First-principles data

crystal  system  theory  remark  result
amorphous Si3N4 with 4.3 NH2 and 4.3 NH per nm²  reaction Ru(dmbd)(CO)3 → Ru(dmbd)(CO)2* + CO (Ru(dmbd)(CO)3 = tricarbonyl(2,3-dimethylbutadiene)ruthenium), 1.16 nm² cell, gas at 10 Pa  transition-state theory on optB88-vdW//r2SCAN+rVV10  r2SCAN+rVV10 missed its lab check on sticking probabilities; its edge-sharing tetrahedra may be unusually reactive; one patch of a glass that a learned potential made; the slab has a lower form  log10(net TOF / s⁻¹) at 150 °C, without competing reactions -10.0; log10(net TOF / s⁻¹) at 250 °C, without competing reactions -8.1; log10(net TOF / s⁻¹) at 350 °C, without competing reactions -6.9; log10(net TOF / s⁻¹) at 450 °C, without competing reactions -5.9
a-SiO₂ slab with 4.1 surface OH per nm²  reaction [C4H9O3P]H* + MoO2Cl2 → [C4H9O3P]MoO2Cl* + HCl at a full inhibitor layer of butylphosphonic acid (bound by BuPO3H2 + OH* → PC4H10O3* + H2O; 3.4 per nm²), less one molecule per cell,, A = 1.45 nm², P = 10 Pa  transition-state theory on optB88-vdW//r2SCAN+rVV10  not checked against measurements; a chelated product may be lower; one patch of a glass that a learned potential made; the slab has a lower form; with estimated vibrations  log10(net TOF / s⁻¹) at 250 °C, without competing reactions 4.1; log10(net TOF / s⁻¹) at 400 °C, without competing reactions 3.8; log10(net TOF / s⁻¹) at 550 °C, without competing reactions 3.5